Within SevenNet-0 (machine-learned potential), Hf3Fe (Cmcm) is found to have a θD from the mean sound velocity of 116.1 K. LuLi3Ag2 (C2/m, monoclinic) was studied in PET-OMAD-S (machine-learned potential), where its θD from the mean sound velocity equals 214.6 K. Within PBEsol, AlTa2W5 (Pm) is found to have a θD from the mean sound velocity of 326.1 K. orthorhombic FeB4 was studied in r²SCAN, where its θD from the mean sound velocity equals 1146 K. Within PBEsol, NiAuSn2 (Pmmn) is found to have a θD from the mean sound velocity of 195.4 K. Pd6Ag5Bi (Cmmm, orthorhombic) was studied in PBEsol, where its θD from the mean sound velocity equals 255.1 K. ScBi2SeS3Cl (Cm, monoclinic) was studied in PET-OMat-S (machine-learned potential) (remark: doubtful: it relaxed to a cell whose proportions differ from the given one's by over 8%), where its θD from the mean sound velocity equals 204.8 K. LaPdGa2Si (Imm2, orthorhombic) was studied in PBEsol, where its θD from the mean sound velocity equals 319.9 K.